Computed values

WI₂⁻ formation by electron attachment to gas-phase WI₃ with loss of a neutral iodine atom by B2GP-PLYP-D3(BJ)//ωB97X-D3(BJ) (remark: not checked against measurements) => thermochemical threshold at 0 K 1.06 eV
ion-pair process e⁻ + InH₃(CO) → [InH₃]⁻ + [CO]⁺ + e⁻ (gas phase) by B2GP-PLYP-D3(BJ)//ωB97X-D3(BJ) (remark: not checked against measurements) => thermochemical threshold at 0 K 13.80 eV
reaction MoCl₃(NH₂)(g) + e⁻ → MoCl₃(g) + NH₂⁺(g) + 2e⁻ by PBE0-D3(BJ)//ωB97X-D3(BJ) (remark: not checked against measurements) => thermochemical threshold at 0 K 14.13 eV
loss of O⁻ from CHF₂O on gas-phase electron attachment to leave neutral CHF₂, parent molecule: difluoromethoxy radical by PBE0-D3(BJ)//ωB97X-D3(BJ) (remark: not checked against measurements) => thermochemical threshold at 0 K 2.89 eV
gas-phase ion-pair formation e⁻ + Rh(PMe3) → Rh⁻ + PMe3⁺ + e⁻ by B2GP-PLYP-D3(BJ)//ωB97X-D3(BJ) (remark: not checked against measurements; an atom's spin-orbit lowering may be too small) => thermochemical threshold at 0 K 9.14 eV
gas-phase dissociative electron attachment e⁻ + SnMe3(iPr) → SnMe3 + iPr⁻ by B2GP-PLYP-D3(BJ)//ωB97X-D3(BJ) (remark: not checked against measurements) => thermochemical threshold at 0 K 2.99 eV
the gas-phase dissociative ionization e⁻ + CuCp(CO) → CuCp⁺ + CO + 2 e⁻ by ωB97M-V//ωB97X-D3(BJ) (remark: not checked against measurements) => thermochemical threshold at 0 K 9.28 eV
reaction SnCl₃(NH₂)(g) + e⁻ → SnCl₃(g) + NH₂⁺(g) + 2e⁻ by CCSD(T)//ωB97X-D3(BJ) (remark: not checked against measurements) => thermochemical threshold at 0 K 14.23 eV